Calculated properties

Compound, Space group, System, Functional, Closest Co···Co contact [Å], Shortest Co–Ti distance [Å], Shortest Co–Si distance [Å], Closest Ti···Ti contact [Å], Shortest Ti–Si distance [Å], Closest Si···Si contact [Å]
orthorhombic titanium disilicide, Fddd, "randomly distributed substitutional Co on Ti sites, defect-to-lattice-site ratio 2.9:100, corresponding to 9% of the titanium positions", GGA-PBEsol, 3.33, 3.09, 2.37, 3.08, 2.48, 2.45